First-principles data

r²SCAN run on ThAuSn [P3m1] finished: calculated energy gap = 0.00 eV
perturbation theory (r²SCAN) run on Be2GeO4 [I-42d], temperature: 900, bands: hse06, carriers: electrons, doping: 19 finished: ε_∞ used in AMSET = 3.2
PBEsol run on CoRuAl2 [Fm-3m] finished: ω_log = 23.5 meV, λ⟨ω²⟩ = 122 meV²
r²SCAN+rVV10 run on NbWO2Cl4 [C2/m] finished: formation energy = -1.83 eV/atom